With rev-vdW-DF2, we obtain for SiH3SiH2SiH2 on the silicon-terminated (021) surface of C49-phase TiSi2 (lattice parameters a < c < b) (remark: this method missed its lab check) a formation energy ΔEf with respect to gaseous SiH4 and H2 of -1.20 eV. Calculations on O vacancy near the amorphous HfO2/amorphous InGaZnO4 interface (at a depth of 5.7 Å in amorphous HfO2 from interface 1, 3-fold coordinated by Hf, EF = E_VBM of a-InGaZnO4, relative to molecular O2) with r2SCAN meta-GGA (remark: one site in one model; a lower structure may be missing; not checked against measurements) yield a formation energy of the defect with charge q = +2 of -1.40 eV. With r2SCAN+rVV10//rev-vdW-DF2, we obtain for Ni(CH3CH(CH3)NC(CH2)NCH(CH3)CH3)(iPr-amd) adsorbed on Si-terminated NiSi2(111) (iPr-amd: N,N'-diisopropylacetamidinate) (remark: the same calculation in rev-vdW-DF2 missed its lab check) a formation energy referenced to solid Ni and gas-phase CH4, NH3 and H2 of 13.20 eV. Calculations on O interstitial in amorphous Ga2O3 (peroxide configuration when the defect charge is 0, one O coordinated to Ga at 1.88 and 2.08 Å, the other to Ga at 1.88 and 2.01 Å, Fermi energy at the conduction band edge, relative to ½O2) with r2SCAN meta-GGA (remark: a learned potential made the glass; not checked against measurements, and a related check on crystals missed; one site in one model) yield a formation energy at charge 0 of 0.96 eV and a formation energy at charge -2 of -2.46 eV.